First-principles data

- Hf$_{0.5}$Zr$_{0.5}$O$_{2}$:Sr (6.25 cat%) in the monoclinic P21/c phase with compensating V_O on 3.12% of sites, clamped to the polar phase's (111) plane at +2% biaxial strain, in its own lowest orientation, one quasi-random Hf15Zr15Sr2O62 cell: DFT-r2SCAN (remark: not checked against measurements) shortest edge length of the pseudo-cubic unit cell 4.994 Å, b$_{pc}$ (a$_{pc}$ ≤ b$_{pc}$ ≤ c$_{pc}$) 5.174 Å, pseudocubic long-axis length 5.346 Å
- monoclinic (P21/c) Hf$_{0.5}$Zr$_{0.5}$O$_{2}$ with Y on 3.12% and Gd on 3.12% of cation sites and compensating vacancies on 1.56% of O sites, stress-free, one quasi-random Hf15Zr15YGdO63 cell: DFT-PBEsol (remark: not checked against measurements) shortest edge length of the pseudo-cubic unit cell 5.149 Å, b$_{pc}$ (a$_{pc}$ ≤ b$_{pc}$ ≤ c$_{pc}$) 5.201 Å, pseudocubic long-axis length 5.311 Å
- tetragonal (P42/nmc) Hf0.5Zr0.5O2 with Y on 12.5% of the cation sites and Ta on 12.5% of the cation sites, stress-free, one quasi-random Hf12Zr12Y4Ta4O64 cell: DFT-PBEsol (remark: not checked against measurements) shortest edge length of the pseudo-cubic unit cell 5.088 Å, b$_{pc}$ (a$_{pc}$ ≤ b$_{pc}$ ≤ c$_{pc}$) 5.099 Å, pseudocubic long-axis length 5.170 Å
- P42/nmc tetragonal ZrO$_{2}$ containing 12.5% scandium and 12.5% niobium on the metal sites, stress-free, one quasi-random Zr24Sc4Nb4O64 cell: DFT-r2SCAN (remark: not checked against measurements) shortest edge length of the pseudo-cubic unit cell 5.073 Å, b$_{pc}$ (a$_{pc}$ ≤ b$_{pc}$ ≤ c$_{pc}$) 5.083 Å, pseudocubic long-axis length 5.222 Å
- tetragonal (P42/nmc) Hf0.5Zr0.5O2 with Mo on 12.5% of the cation sites and compensating vacancies on 6.25% of the cation sites, stress-free, one quasi-random Zr14Hf12Mo4O64 cell: DFT-r2SCAN (remark: not checked against measurements; the tetragonal cell is distorted, and is tetragonal only on average) shortest edge length of the pseudo-cubic unit cell 5.078 Å, b$_{pc}$ (a$_{pc}$ ≤ b$_{pc}$ ≤ c$_{pc}$) 5.085 Å, pseudocubic long-axis length 5.283 Å
- Sn-doped t-HfO$_{2}$ (P42/nmc) with 6.25% cation substitution and 1.56% of O sites vacant, the vacancies left uncompensated, stress-free, one quasi-random Hf30Sn2O63 cell: DFT-PBEsol (remark: not checked against measurements; the tetragonal cell is distorted, and is tetragonal only on average) shortest edge length of the pseudo-cubic unit cell 5.061 Å, b$_{pc}$ (a$_{pc}$ ≤ b$_{pc}$ ≤ c$_{pc}$) 5.067 Å, pseudocubic long-axis length 5.179 Å
- P42/nmc tetragonal Hf$_{0.5}$Zr$_{0.5}$O$_{2}$:(Sc,F), Sc on 6.25% of cation sites, F on 3.12% of anion sites, stress-free, one quasi-random Hf15Zr15Sc2O62F2 cell: DFT-HSE06 (remark: not checked against measurements) shortest edge length of the pseudo-cubic unit cell 5.072 Å, b$_{pc}$ (a$_{pc}$ ≤ b$_{pc}$ ≤ c$_{pc}$) 5.074 Å, pseudocubic long-axis length 5.201 Å
- monoclinic ZrO$_{2}$ (P21/c) with 6.25% of its metal sites occupied by Ge and 3.12% of its O sites empty, the vacancies being uncompensated, stress-free, one quasi-random Zr30Ge2O62 cell: DFT-r2SCAN (remark: not checked against measurements) shortest edge length of the pseudo-cubic unit cell 5.155 Å, b$_{pc}$ (a$_{pc}$ ≤ b$_{pc}$ ≤ c$_{pc}$) 5.211 Å, pseudocubic long-axis length 5.348 Å